Computed values

monoclinic hafnia, complex formed by the fluorine interstitial and a niobium atom occupying a hafnium lattice site, charge -1, spin 1/2, about C1 symmetry by DFT-HSE06 -> total net spin on fluorine atoms 0.01 electrons, total net spin on hafnium atoms 0.02 electrons, total net spin on niobium atoms 0.80 electrons, total net spin on oxygen atoms 0.17 electrons
monoclinic ZrO2 (P21/c), F on O's site next to Sr on Zr's site, charge 0, spin 1/2, on the O site with 3 Zr at a mean 2.09 Å, about C1 symmetry by PBEsol on HSE06 geometries (remark: this charge is never the stable one) -> total net spin on fluorine atoms 0.00 electrons, total net spin on oxygen atoms 1.00 electrons, total net spin on strontium atoms 0.02 electrons, total net spin on zirconium atoms -0.02 electrons